r2SCAN gives a crystalline HfTaN2 gate on ZrO2 (remark: a learned potential made the glass; this method failed its lab check) an effective work function of 4.005 eV.

r2SCAN+rVV10 gives Co(0001)/Al2SiO5(001) (andalusite structure) (remark: this method failed a lab check: a work of adhesion's change between two substrates) a work of separation of 0.97 J/m², a work of adhesion (at most twice the metal's surface energy) of 0.97 J/m² and a contact angle of 128 degrees.